Computed values

TaVO₄ [P2₁/c, No. 14], at T = 600 K / r²SCAN+U / intragrain lattice thermal conductivity along a for a grain size of 100 nm 3.7 W/mK / lattice thermal conductivity along the b axis within a single 100 nm grain 4.4 W/mK / κL ∥ c (within one 100 nm grain) 5.8 W/mK
BaAsS₃ [P2₁/c, No. 14], at T = 600 K / r²SCAN+rVV10 / intragrain lattice thermal conductivity along a for a grain size of 100 nm 0.51 W/mK / lattice thermal conductivity along the b axis within a single 100 nm grain 0.52 W/mK / κL ∥ c (within one 100 nm grain) 0.72 W/mK
Ag2PdO2 [Immm], at 300 K / DFT-r2SCAN / intragrain lattice thermal conductivity along a for a grain size of 100 nm 8.7 W/mK / lattice thermal conductivity along the b axis within a single 100 nm grain 3.8 W/mK / κL ∥ c (within one 100 nm grain) 0.68 W/mK
walstromite (BaCa₂Si₃O₉), at T = 600 K / DFT-r2SCAN / intragrain lattice thermal conductivity along a for a grain size of 100 nm 1.5 W/mK / lattice thermal conductivity along the b axis within a single 100 nm grain 1.3 W/mK / κL ∥ c (within one 100 nm grain) 1.3 W/mK
La3BeScS7 [P63], at 600 K / DFT-r2SCAN / intragrain lattice thermal conductivity along a for a grain size of 100 nm 0.82 W/mK / lattice thermal conductivity along the b axis within a single 100 nm grain 0.82 W/mK / κL ∥ c (within one 100 nm grain) 1.5 W/mK
Cu2SnSe2S [Cmc21], at 300 K / DFT-r2SCAN / intragrain lattice thermal conductivity along a for a grain size of 100 nm 2.2 W/mK / lattice thermal conductivity along the b axis within a single 100 nm grain 2.1 W/mK / κL ∥ c (within one 100 nm grain) 2.4 W/mK
KNpN₂ [C2/m, No. 12], at T = 600 K / DFT-r2SCAN / intragrain lattice thermal conductivity along a for a grain size of 100 nm 5.4 W/mK / lattice thermal conductivity along the b axis within a single 100 nm grain 3.6 W/mK / κL ∥ c (within one 100 nm grain) 1.7 W/mK
PtGaO₄ [I4₁md, No. 109], at T = 600 K / DFT-r2SCAN / intragrain lattice thermal conductivity along a for a grain size of 100 nm 6.8 W/mK / lattice thermal conductivity along the b axis within a single 100 nm grain 6.8 W/mK / κL ∥ c (within one 100 nm grain) 7.7 W/mK
CuZnPdO₄ [Imma, No. 74], at T = 600 K / DFT-r2SCAN / intragrain lattice thermal conductivity along a for a grain size of 100 nm 6.3 W/mK / lattice thermal conductivity along the b axis within a single 100 nm grain 8.9 W/mK / κL ∥ c (within one 100 nm grain) 4.6 W/mK
KAuSe₂ [P4/mbm, No. 127], at T = 300 K / r²SCAN+rVV10 / intragrain lattice thermal conductivity along a for a grain size of 100 nm 0.64 W/mK / lattice thermal conductivity along the b axis within a single 100 nm grain 0.64 W/mK / κL ∥ c (within one 100 nm grain) 6.0 W/mK
orthorhombic distrontium silicide [Pnma, No. 62], at T = 600 K / DFT-r2SCAN / intragrain lattice thermal conductivity along a for a grain size of 100 nm 0.67 W/mK / lattice thermal conductivity along the b axis within a single 100 nm grain 0.77 W/mK / κL ∥ c (within one 100 nm grain) 0.72 W/mK
ZnCoP₂O₇ [P2₁/c, No. 14], at T = 600 K / r²SCAN+U / intragrain lattice thermal conductivity along a for a grain size of 100 nm 1.9 W/mK / lattice thermal conductivity along the b axis within a single 100 nm grain 1.7 W/mK / κL ∥ c (within one 100 nm grain) 1.8 W/mK
Mg3MnO4 [Pmmm], at 300 K / r²SCAN+U / intragrain lattice thermal conductivity along a for a grain size of 100 nm 14 W/mK / lattice thermal conductivity along the b axis within a single 100 nm grain 8.9 W/mK / κL ∥ c (within one 100 nm grain) 8.7 W/mK
Mg2VN3 [Cmc21], at 600 K / DFT-r2SCAN / intragrain lattice thermal conductivity along a for a grain size of 100 nm 9.3 W/mK / lattice thermal conductivity along the b axis within a single 100 nm grain 11 W/mK / κL ∥ c (within one 100 nm grain) 13 W/mK
double perovskite Sr₂HoRuO₆, at T = 600 K / DFT-r2SCAN / intragrain lattice thermal conductivity along a for a grain size of 100 nm 1.6 W/mK / lattice thermal conductivity along the b axis within a single 100 nm grain 1.6 W/mK / κL ∥ c (within one 100 nm grain) 1.6 W/mK
CaLa₂S₂F₄ [I4/mmm, No. 139], at T = 300 K / DFT-r2SCAN / intragrain lattice thermal conductivity along a for a grain size of 100 nm 3.4 W/mK / lattice thermal conductivity along the b axis within a single 100 nm grain 3.4 W/mK / κL ∥ c (within one 100 nm grain) 1.7 W/mK
BaAgBiSe₃ [P2₁/m, No. 11], at T = 300 K / r²SCAN+rVV10 / intragrain lattice thermal conductivity along a for a grain size of 100 nm 0.53 W/mK / lattice thermal conductivity along the b axis within a single 100 nm grain 0.99 W/mK / κL ∥ c (within one 100 nm grain) 0.57 W/mK
Zn₂PtO₄ [Imma, No. 74], at T = 600 K / DFT-r2SCAN / intragrain lattice thermal conductivity along a for a grain size of 100 nm 4.4 W/mK / lattice thermal conductivity along the b axis within a single 100 nm grain 7.8 W/mK / κL ∥ c (within one 100 nm grain) 4.0 W/mK
Mn₃PS₈ [R3̄m, No. 166], at T = 300 K / r²SCAN+rVV10 / intragrain lattice thermal conductivity along a for a grain size of 100 nm 24 W/mK / lattice thermal conductivity along the b axis within a single 100 nm grain 24 W/mK / κL ∥ c (within one 100 nm grain) 1.3 W/mK
CaBiO(PO4) [P-1], at 600 K / DFT-r2SCAN / intragrain lattice thermal conductivity along a for a grain size of 100 nm 1.4 W/mK / lattice thermal conductivity along the b axis within a single 100 nm grain 1.3 W/mK / κL ∥ c (within one 100 nm grain) 1.5 W/mK
InGeTe3 [P-31m], at 300 K / r²SCAN+rVV10 / intragrain lattice thermal conductivity along a for a grain size of 100 nm 1.6 W/mK / lattice thermal conductivity along the b axis within a single 100 nm grain 1.6 W/mK / κL ∥ c (within one 100 nm grain) 0.41 W/mK
cesium metaniobate [P2₁/c, No. 14], at T = 300 K / DFT-r2SCAN / intragrain lattice thermal conductivity along a for a grain size of 100 nm 1.4 W/mK / lattice thermal conductivity along the b axis within a single 100 nm grain 0.51 W/mK / κL ∥ c (within one 100 nm grain) 0.48 W/mK
VO2 [C2/m], at 300 K / r²SCAN+U / intragrain lattice thermal conductivity along a for a grain size of 100 nm 8.2 W/mK / lattice thermal conductivity along the b axis within a single 100 nm grain 15 W/mK / κL ∥ c (within one 100 nm grain) 15 W/mK
SrMoN3 [P1], at 300 K / DFT-r2SCAN / intragrain lattice thermal conductivity along a for a grain size of 100 nm 4.7 W/mK / lattice thermal conductivity along the b axis within a single 100 nm grain 2.9 W/mK / κL ∥ c (within one 100 nm grain) 2.8 W/mK